Relaxed structures from a DFT study of an NbOI2-type monolayer of ZrOI2

They can include metastable forms, forms that only their symmetry keeps from distorting, and reference structures, such as a clean host or a free molecule. Many lattices were held, and may come from another functional.

A free-standing sheet (4 I, 2 O and 2 Zr atoms), relaxed in r2SCAN+rVV10:
8
Lattice="3.9802 0 0 0 8.2537 0 0 0 19" pbc="T T F"
I 0.049 0.02 7.407
I 0.049 4.108 7.407
O 2.04 6.189 9.394
Zr 0.051 2.064 9.474
Zr 0.052 6.19 9.536
O 2.04 2.063 9.616
I 0.049 4.147 11.603
I 0.049 8.234 11.602

A free-standing sheet (4 I, 2 O and 2 Zr atoms), relaxed in r2SCAN+rVV10:
8
Lattice="3.9802 0 0 0 8.2537 0 0 0 19" pbc="T T F"
I 0.05 0 7.404
I 0.05 4.127 7.404
Zr 0.05 2.063 9.5
O 2.04 2.064 9.5
Zr 0.05 6.19 9.5
O 2.04 6.19 9.5
I 0.05 0 11.596
I 0.05 4.127 11.596

A free-standing sheet (4 I, 2 O and 2 Zr atoms), relaxed in r2SCAN+rVV10 with the lattice free:
8
Lattice="3.9802 0 0 0 8.2542 0 0 0 19" pbc="T T F"
I 0.05 0 7.404
I 0.05 4.127 7.404
Zr 0.05 2.064 9.5
O 2.04 2.064 9.5
Zr 0.05 6.191 9.5
O 2.04 6.19 9.5
I 0.05 0 11.596
I 0.05 4.127 11.596

A free-standing sheet (4 I, 2 O and 2 Zr atoms), relaxed in r2SCAN:
8
Lattice="3.9865 0 0 0 8.3207 0 0 0 19" pbc="T T F"
I 0.049 0.024 7.414
I 0.049 4.137 7.414
O 2.043 6.24 9.398
Zr 0.05 2.08 9.48
Zr 0.051 6.241 9.53
O 2.043 2.079 9.612
I 0.049 4.184 11.596
I 0.05 8.298 11.596

A free-standing sheet (4 I, 2 O and 2 Zr atoms), relaxed in r2SCAN:
8
Lattice="3.9865 0 0 0 8.3207 0 0 0 19" pbc="T T F"
I 0.05 0 7.41
I 0.05 4.16 7.41
Zr 0.05 2.08 9.5
O 2.043 2.08 9.5
Zr 0.05 6.241 9.5
O 2.043 6.241 9.5
I 0.05 0 11.59
I 0.05 4.16 11.59

A free-standing sheet (4 I, 2 O and 2 Zr atoms), relaxed in r2SCAN with the lattice free:
8
Lattice="3.9865 0 0 0 8.3206 0 0 0 19" pbc="T T F"
I 0.05 0 7.41
I 0.05 4.16 7.41
Zr 0.05 2.08 9.5
O 2.043 2.08 9.5
Zr 0.05 6.24 9.5
O 2.043 6.241 9.5
I 0.05 0 11.59
I 0.05 4.16 11.59

A free-standing sheet (4 I, 2 O and 2 Zr atoms), relaxed in PBEsol:
8
Lattice="3.9731 0 0 0 8.1747 0 0 0 19" pbc="T T F"
I 0.05 0.034 7.421
I 0.049 4.053 7.42
O 2.036 6.131 9.347
Zr 0.049 2.043 9.486
Zr 0.051 6.131 9.524
O 2.036 2.045 9.663
I 0.05 4.122 11.589
I 0.05 8.141 11.589

A free-standing sheet (4 I, 2 O and 2 Zr atoms), relaxed in PBEsol:
8
Lattice="3.9731 0 0 0 8.1747 0 0 0 19" pbc="T T F"
I 0.05 0 7.417
I 0.05 4.087 7.417
Zr 0.05 2.044 9.5
O 2.036 2.044 9.5
Zr 0.05 6.131 9.5
O 2.036 6.131 9.5
I 0.05 0 11.583
I 0.05 4.087 11.583

A free-standing sheet (4 I, 2 O and 2 Zr atoms), relaxed in PBEsol with the lattice free:
8
Lattice="3.973 0 0 0 8.1748 0 0 0 19" pbc="T T F"
I 0.05 0 7.417
I 0.05 4.087 7.417
Zr 0.05 2.044 9.5
O 2.036 2.044 9.5
Zr 0.05 6.131 9.5
O 2.036 6.131 9.5
I 0.05 0 11.583
I 0.05 4.087 11.583

A free-standing sheet (4 I, 2 O and 2 Zr atoms), relaxed in LDA:
8
Lattice="3.9512 0 0 0 8.0758 0 0 0 19" pbc="T T F"
I 0.049 0.028 7.429
I 0.05 4.009 7.43
O 2.025 6.06 9.339
Zr 0.05 2.018 9.478
Zr 0.05 6.057 9.532
O 2.025 2.02 9.671
I 0.049 4.066 11.58
I 0.049 8.047 11.58

A free-standing sheet (4 I, 2 O and 2 Zr atoms), relaxed in LDA:
8
Lattice="3.9512 0 0 0 8.0758 0 0 0 19" pbc="T T F"
I 0.049 0 7.426
I 0.049 4.038 7.426
Zr 0.049 2.019 9.5
O 2.025 2.019 9.5
Zr 0.05 6.057 9.5
O 2.025 6.057 9.5
I 0.049 0 11.574
I 0.049 4.038 11.574

A free-standing sheet (4 I, 2 O and 2 Zr atoms), relaxed in LDA with the lattice free:
8
Lattice="3.9512 0 0 0 8.0762 0 0 0 19" pbc="T T F"
I 0.049 0 7.426
I 0.049 4.038 7.426
Zr 0.05 2.019 9.5
O 2.025 2.019 9.5
Zr 0.049 6.057 9.5
O 2.025 6.057 9.5
I 0.049 0 11.574
I 0.049 4.038 11.574
